Computed values

Formula & Symmetry & Method & E_f [eV/atom] \\
\hline
Pb2HfSnO6 & P4mm & DFT (PBEsol) & -2.1 \\